Calculated properties

According to rev-vdW-DF2, a slab cut parallel to the (110) plane of platinum digermanide (about 11 Å thick, with palladium in place of the outermost platinum) has a work function of 4.74 eV.
According to PET-OMat-S (machine-learned potential), zinc at the silicon position in Co$_2$FeSi (No. 225) (substituted fraction x = 1/8) has a substitution energy of 0.74 eV.
At the GGA-PBEsol level, Pd2Au2Al (I4/mmm) shows a density of states within about 0.2 eV of the Fermi level of 0.294 states/eV per atom, a shear modulus (Hill average) of 36.76 GPa, a Young's modulus (Hill average) of 103.1 GPa, an elastic constant C11 of 208.6 GPa, an elastic constant C12 of 154.4 GPa and an elastic constant C13 of 168.9 GPa.
At the r2SCAN+SOC level, cadmium at the hafnium position (6-fold site) in Hf$_3$Si$_2$ (No. 127) (substituted fraction x = 1/18) (remark: doubtful: it includes the strain energy of another functional's geometry) shows a substitution energy of 3.09 eV.
According to rev-vdW-DF2, Sb substituting for Hf in Hf2TiSe4Te2 (C2/m) (1 in 6) has a density of states within about 0.4 eV of the Fermi level of 0.308 states/eV per atom.
According to HISS, sodium diselenide (No. 194) has a theoretical smallest direct gap of 1.880 eV.
At the HSE level, CsBeCl3 (C2/m) shows a lattice constant a of 11.63 Å, a lattice constant b of 9.044 Å, a lattice constant c of 5.737 Å, a density of 2.735 g/cm³, a mean distance to the nearest neighbour of 2.323 Å and a β of the conventional cell of 92.02 °.
According to HSE, ruthenium at the germanium position (site 3 of 3) in triclinic CaGe$_2$O$_5$ (substituted fraction x = 1/8) has a theoretical widest gap near the Fermi level of 2.909 eV and a theoretical gap between filled and empty levels of 2.909 eV.
According to GGA-PBEsol, a neutral vanadium interstitial in CsVSe$_3$ (No. 20) (supercell size: 40 atoms) (remark: doubtful: the moment doesn't fit the electron count, so bands are partly filled on this k-mesh) has a net spin moment of the cell of 0.614 μB and a largest spin moment on one atom of 0.639 μB.
According to TASK, a neutral Ta vacancy (site 2 of 2) in Ta3Nb5 (P4/mmm) (32-atom cell) has a density of states within about 0.4 eV of the Fermi level of 1.245 states/eV per atom.
At the SCAN+rVV10 level, zinc at the cobalt position in Ca$_3$ScCoO$_6$ (No. 167) (substituted fraction x = 1/4) shows a net spin moment of the cell of 1 μB and a largest spin moment on one atom of 0.227 μB.
According to GGA-PBEsol, the (11-20) surface of NbMoRuC (P-6m2) (7.5 Å film) has a density of states within about 0.2 eV of the Fermi level of 0.776 states/eV per atom.
According to HSE, Zr6Ga2P (P-62m) has an elastic constant C33 of 203.9 GPa, an elastic constant C44 of 91.58 GPa, a highest zone-centre vibration of the computed cell of 379.2 cm⁻¹, a Poisson's ratio (Hill average) of 0.246, a longitudinal speed of sound in a polycrystal of 5.899 km/s and a transverse speed of sound in a polycrystal of 3.424 km/s.
According to r2SCAN+rVV10, a freestanding sheet of SrGe$_2$I$_6$ (No. 12) (layer number N = 1) has a cleavage energy of 0.17 J/m².
At the GGA-PBEsol level, the (110) facet of Ta$_5$Ru (No. 123) (11.3 Å thin film) shows a surface energy of 2.81 J/m².
At the r²SCAN level, gold at the palladium position in PtPd$_3$Ga$_4$ (No. 146) (substituted fraction x = 1/12) shows a density of states within about 0.4 eV of the Fermi level of 0.188 states/eV per atom.
At the HSE12s level, Ra$_2$Na$_3$AgSi$_2$S$_8$ (No. 3) shows a median energy of the optical transitions of 7.635 eV.
At the GGA-PBEsol level, CdSn$_4$Te$_5$ (No. 79) shows a bulk modulus of 48 GPa.
According to HSE, a neutral vacant nitrogen site (site 1 of 3) in Hf$_5$ZrN$_5$ (No. 12) (supercell size: 33 atoms) has a density of states within about 0.4 eV of the Fermi level of 0.319 states/eV per atom.
At the GGA-PBEsol level, the (001) surface of Rb2TcBr2I4 (C2/m) (18.9 Å film) (remark: doubtful: a label or description may not fit the structure that was computed) shows a surface energy of 0.08 J/m².
According to optPBE-vdW, N substituting for P in Sc2PAs (R-3m) (1 in 13) has a density of states within about 0.4 eV of the Fermi level of 0.155 states/eV per atom.
At the HSE level, the (11-20) surface of MgHgZn2S4 (R3m) (5.9 Å film) shows an ionization potential of 6.57 eV.
At the vdW-DF-cx level, a neutral vacant oxygen site (site 3 of 3) in γ-dipotassium carbonate (24-atom supercell, elemental reference states) (remark: doubtful: it includes the strain energy of another functional's geometry) shows a defect formation energy of 4.81 eV.
According to HSE, the (001) facet of ZrIn$_2$ (No. 141) (20.3 Å thin film) has a theoretical band gap of 0.00 eV.